Calculated properties

r2SCAN gives L10 NiPt in P4/mmm (elements: metals) a minimum anti-site pair energy of 0.58 eV.
r2SCAN predicts that rhombohedral Cu₃WAsSe₃ in R3m, rhombohedral (elements: metals) (remark: another defect is cheaper) has a minimum anti-site pair energy of 2.87 eV.
r²SCAN+U gives inverse spinel CoFe₂O₄ in P4₁22, tetragonal (elements: metals) a minimum anti-site pair energy of 0.12 eV.
r2SCAN predicts that cubic CoAl in P2₁3, cubic has a minimum anti-site pair energy of 1.22 eV.
r2SCAN predicts that orthorhombic Cu₂SiS₃ in Imm2, orthorhombic (elements: metals) has a minimum anti-site pair energy of 1.96 eV.
r2SCAN predicts that LiAc2AgO4 in P4/mmm (elements: metals) has a minimum anti-site pair energy of 3.74 eV.
r2SCAN predicts that sulvanite-type Cu₃VSe₄ (elements: metals) has a minimum anti-site pair energy of 2.53 eV.
r²SCAN+rVV10 predicts that cubic La₃Au₃Sb₄ in I4̄3d, cubic (elements: metals) (remark: another defect is cheaper) has a minimum anti-site pair energy of 3.84 eV.
r²SCAN+rVV10 gives OsTe2 in Pnnm (elements: metals) a minimum anti-site pair energy of 5.22 eV.
r²SCAN+rVV10 gives orthorhombic KY₂CuSe₄ in Cmcm, orthorhombic (elements: metals) a minimum anti-site pair energy of 1.95 eV.
r2SCAN gives La2SiSb in Cmcm (elements: metals) a minimum anti-site pair energy of 0.14 eV.
r2SCAN predicts that orthorhombic ZrWSi in Pnma, orthorhombic (elements: metals) has a minimum anti-site pair energy of 1.84 eV.